Calculated properties

PBEsol predicts that a (001)-oriented surface of YInO₃ (yttrium indium oxide) in No. 62 (film 5.5 angstroms in thickness) has an E_surf of 1.3 J m⁻². r2SCAN+D3(BJ)-ATM gives Y at the Sr position (site 3 of 3) in Sr₃Sc₄O₉ (strontium scandium oxide) in No. 146 (1/6 substitution) a substitution energy E_sub of 0.3 eV. optPBE-vdW predicts that a neutral vacancy on the Ge sublattice in Mn₃Ge (manganese germanide) in No. 139 (32-atom simulation cell, Mn-rich chemical potentials) (remark: doubtful: it includes the strain energy of another functional's geometry) has a formation enthalpy of 2.2 eV. v2-sregTM predicts that an intermetallic Ru₂Ir₂CuAl₃(11-20) slab in No. 166 (film 10.5 angstroms in thickness) has a D(E) averaged from about 0.2 eV below to about 0.2 eV above EF of 0.876 states/eV per atom. HSE06 gives vanadium at the Ti position in Ti₂Ir₆B (titanium iridium boride) in No. 225 (1/8 substitution) a D(E) averaged from about 0.4 eV below to about 0.4 eV above EF of 0.333 states/eV per atom. HSE06 gives Pb at the S position (site 2 of 3) in HfS₃ (hafnium sulfide) in No. 11 (1/24 substitution) a calculated energy separation between the highest filled and lowest empty states of 0.000 eV. HSE06 gives Y at the Pu position in PuH₃ (plutonium hydride) in No. 194 (1/6 substitution) (remark: not the ground state) a D(E) averaged from about 0.4 eV below to about 0.4 eV above EF of 0.019 states/eV per atom, a total spin moment ms of the cell of 25 μB and a largest local magnetic moment (spin contribution) of 4.059 μB. PBEsol+D3 predicts that neutral antisite P on the Al sublattice (site 5 of 6) in Al₃N₂P in No. 8 (36-atom supercell, elemental reference states) (remark: doubtful: it includes the strain energy of another functional's geometry) has a formation enthalpy of 3.1 eV. HSE06 gives Cd at the Ga position in intermetallic ScPtGa in No. 157 (1/9 substitution) a D(E) averaged from about 0.4 eV below to about 0.4 eV above EF of 0.465 states/eV per atom. rVV10 predicts that intermetallic Nb₂WCo₉ in No. 123 has a D(E) averaged from about 0.4 eV below to about 0.4 eV above EF of 0.950 states/eV per atom. SOGGA gives intermetallic La₂ZnAg₇ in No. 38 a calculated VBM–CBM gap of 0.0 eV. r2SCAN+rVV10 gives a LaZnPO(100) slab in No. 129 (film 6.0 angstroms in thickness) an electron affinity (EA) of 3.0 eV. optB86b-vdW predicts that Yb at the Sc position in Sc₂IrO₆ (scandium iridium oxide) in No. 136 (1/8 substitution) (remark: doubtful: it includes the strain energy of another functional's geometry) has a substitution energy E_sub of -0.2 eV. r2SCAN predicts that YNb2B6 in P6/mmm has an atomic volume of 10 Å³/atom. HSE06 gives a neutral O interstitial in ZrMoAl6 in P4/mmm (32-atom cell, from the pure elements) (remark: doubtful: it includes the strain energy of another functional's geometry) a formation enthalpy of -1.5 eV. r2SCAN predicts that Sn6GeSi5 in P3m1 has an a-axis length of 4.238 angstrom and a unit-cell edge length c of 21.15 angstrom. PBEsol predicts that the (11-20) surface of NiAgAl3 in R3m (8.5 Å film) has an E_surf of 1.3 J m⁻². HSE06 gives S at the O position (site 2 of 2) in Ca₂MgO₃ (calcium magnesium oxide) in No. 71 (1/15 substitution) a calculated max. energy gap near EF of 5.213 eV and a calculated energy separation between the highest filled and lowest empty states of 5.213 eV. PET-OMat-S (machine-learned potential) predicts that SrAgAuSiTe₃Se in No. 1 has a θD^el of 122.0 K. HSEsol gives Nb at the Ta position in ZrTiTa₂Si₈ (zirconium titanium tantalum silicide) in No. 5 (1/6 substitution) a D(E) averaged from about 0.4 eV below to about 0.4 eV above EF of 0.333 states/eV per atom. PET-OMat-S (machine-learned potential) gives a perovskite YVO₃(001) slab in No. 62 (film 7.8 angstroms in thickness) an E_surf of 1.4 J m⁻². HSE06 predicts that a (010)-oriented surface of CdHgZn₃Te₅ (cadmium mercury zinc telluride) in No. 8 (film 6.6 angstroms in thickness) has a calculated direct band gap of 2.234 eV. HSE06 predicts that PdNiF₆ (palladium nickel fluoride) in No. 148 has a calculated VBM–CBM gap of 3.6 eV. PBEsol predicts that an intermetallic Pt₃In(0001) slab in No. 194 (film 9.2 angstroms in thickness) has a D(E) averaged from about 0.2 eV below to about 0.2 eV above EF of 1.124 states/eV per atom. r2SCAN gives Ba substituting for La in K2AcLaS4 in P2/m (1 in 4) an a-axis length of 7.611 angstrom, a cell length b of 4.400 angstrom, a unit-cell edge length c of 7.771 angstrom, a ⟨dNN⟩ (dopant site, 6-fold coordination) of 3.130 angstrom and a relative variation of the volume per atom of 1.685 %. MS0 predicts that an atomically thin sheet of ordered GaSe₀.₅S₀.₅ in No. 10 (2 ML) has an electron affinity (EA) of 3.7 eV. HSE06 predicts that a neutral vacancy on the Sc sublattice (site 3 of 3) in Sc₅GaN₆ (scandium gallium nitride) in No. 12 (36-atom supercell, elemental reference states) (remark: doubtful: it includes the strain energy of another functional's geometry) has a formation enthalpy of 11.1 eV. LDA gives a neutral As interstitial in AsS in No. 19 (supercell size: 32 atoms) a total spin moment ms of the cell of 0.987 μB and a largest local magnetic moment (spin contribution) of 0.185 μB. r2SCAN+D3(BJ)-ATM gives a neutral Sn vacancy in a sheet of SnPtO4 (36-atom cell) an ionization energy of 7.7 eV. PBEsol predicts that a neutral vacancy on the Br sublattice in CuFeCl₃Br in No. 1 (supercell size: 24 atoms) has a mean outward relaxation of the nearest neighbours around the defect of 1.148 angstrom and a maximum change in position of a host atom of 1.542 angstrom. HSE06 gives Cu₂InAlS₄ (copper indium aluminum sulfide) in No. 121 a calculated max. energy gap near EF of 1.804 eV and a calculated energy separation between the highest filled and lowest empty states of 1.804 eV. When undoped ZnSnO3 (R3c) is measured, the band gap is 3.4 eV. PBE0 predicts that Ca at the Sn position in LiNbO3-type ZnSnO₃ in No. 161 (1/8 substitution) has a calculated max. energy gap near EF of 2.285 eV, a calculated energy separation between the highest filled and lowest empty states of 1.447 eV, a total spin moment ms of the cell of 2 μB and a largest local magnetic moment (spin contribution) of 0.329 μB.